AlN(0001), with OH on three in four of the top Al atoms and H2O on the rest, etch step *Al + *OH + HF(g) + HF(g) → *Al-F + HF(g) + H2O(g) (HF turning OH into H2O, with a second HF as the proton's relay), 1.00 nm² cell; RPBE//r2SCAN+rVV10 (remark: not checked against measurements; a higher saddle may lie on the way; other bonds change too; the polar slab has an unscreened field; the saddle covers only a later part of the step; the saddle covers only part of the step; the surface is metastable, as it has a lower form); reverse activation energy relative to the adsorbed products: 0.59 eV
hydroxylated (101) face of α-cristobalite (SiO2) bearing 4.9 Q³ silanols per nm², etch step (*O)3Sn(OH) + HF(g) → (*O)3SnF + H2O(g) (HF replacing OH; Sn in place of the reacting Si atom), periodic slab with a lateral area of 1.63 nm²; r2SCAN+rVV10 (remark: this method missed its lab check on barriers; a higher saddle may lie on the way; the saddle covers only a later part of the step; the saddle covers only part of the step); reverse activation energy relative to the adsorbed products: 0.09 eV
a Si dangling bond (backed by two Ge and one O) near the interface of HfO2/SiO2 on Si0.75Ge0.25(001) strained to Si, 0.4 Å into the Si0.75Ge0.25 from interface 4, the lower (001) face of Si0.75Ge0.25 against SiO2, total charge 0, reaction: Si-H + HF → Si-F + H2; HISS (remark: one path at one site in one model; an end point may not be fully relaxed; the products have a lower arrangement; not checked against measurements); reverse barrier: 2.76 eV
Si dangling bond back-bonded to two N and one O near the Si4O5N2/Si(001) interface, 4.1 Å into the amorphous Si4O5N2 from interface 1, total charge 0, reaction: Si-Cl + H2O → Si-OH + HCl; r2SCAN+rVV10 (remark: one path at one site in one model; an end point may not be fully relaxed; not checked against measurements); reverse barrier: 0.78 eV
normal Si–Si bond in the vicinity of the Si0.75Ge0.25(001)/SiO2 interface (Si0.75Ge0.25 at the in-plane lattice constant of Si), 1.6 Å into the Si0.75Ge0.25 from interface 1, total charge 0, reaction: Si-Si + NH3 → Si-NH2 + H-Si; r²SCAN (remark: one path at one site in one model; not checked against measurements); reverse barrier: 1.71 eV
OH/H2O-terminated GaN(0001) (3:1 ratio, one ligand on every top Ga), etch step *Ga + *OH + HCl(g) → *Ga-Cl + H2O(g) (HCl turning OH into H2O), lateral cell area of 1.05 nm²; RPBE//r2SCAN+rVV10 (remark: not checked against measurements; a higher saddle may lie on the way; other bonds change too; the polar slab has an unscreened field; the saddle covers only a later part of the step; the saddle covers only part of the step; the saddle may be that of another motion; the surface is metastable, as it has a lower form); reverse activation energy from the adsorbed products: -0.15 eV
a Ga dangling bond (backed by three N) near the interface of SiO2 on the polar faces of GaN, 0.7 Å into the GaN from interface 1, the Ga face, (0001), of GaN against SiO2, total charge 0, reaction: Ga-H + H′2 → Ga-H′ + HH′; RPBE (remark: one path at one site in one model; an end point may not be fully relaxed; more than one step, with one saddle converged; the path dips below its end; not checked against measurements); reverse barrier: 1.16 eV
stepped (0001) surface of 4H-SiC (bilayer step height), all other surface sites capped by H, reaction BH2* → BH* + H* (decomposition of an adsorbed fragment; the group's H moves to a surface C atom that is two bonds from its site) at two neighbouring atoms of a step's edge (C-BH2 and bare C), 2.62 nm² slab cell; r2SCAN+rVV10 (remark: this method missed its lab check on barriers; other bonds change too); reverse barrier: 1.50 eV
trivalent Si center back-bonded to two Si atoms and one O atom near the interface of Si(001)/SiO2/HfO2, 0.5 Å into the Si from interface 4, the lower (001) face of Si against SiO2, total charge 0, reaction: Si-H + H2O → Si-OH + H2; RPBE (remark: one path at one site in one model; more than one step, with one saddle converged; the products have a lower arrangement; not checked against measurements); reverse barrier: 1.33 eV
Co(0001) with 1.2 Br per nm² on its terrace, etch step *Co + *Br → CoBr(g) (the Co is an adatom, and takes Br from the terrace), 0.84 nm² cell; r2SCAN+rVV10 (remark: not checked against measurements; the product is barely a minimum); reverse activation energy from the adsorbed products: 0.01 eV
otherwise H-covered Ge(001)-2×1, reaction Si3H8(g) → Si2H5* + SiH3* (dissociative adsorption) at the two atoms of one dimer (bare Ge and bare Ge), 2.56 nm² cell; rev-vdW-DF2//r2SCAN+rVV10 (remark: r2SCAN+rVV10 missed its lab check on barriers; one fragment hasn't reached its own site; other bonds change too); reverse barrier: 0.19 eV
a C dangling bond (backed by three Si) near the interface of SiO2 on the polar faces of 4H-SiC (model 4), 0.8 Å into the 4H-SiC from interface 2, the C face, (000-1), of 4H-SiC against SiO2, total charge 0, reaction: C• + H2 → C-H + H; HISS (remark: one path at one site in one model; the products have a lower arrangement; the same calculation in HSE06 missed its lab check); reverse barrier: 0.31 eV; reaction energy (negative = exothermic): -0.11 eV